Computed values

BiMg4N6Sb (Cm); DFT-HSE06 (remark: doubtful: it includes the strain energy of another functional's geometry); mixing energy relative to Mg2SbN3 and Mg2BiN3 in the Cmc21 structure: 2.190 meV atom⁻¹